First-principles data

wurtzite SiGe by MACE-MPA-0 (machine-learned potential) -> Hill shear modulus 46.43 GPa, Young's modulus E in the Hill approximation 116.0 GPa, C11 139.2 GPa, C12 52.45 GPa, C13 35.42 GPa, C33 170.1 GPa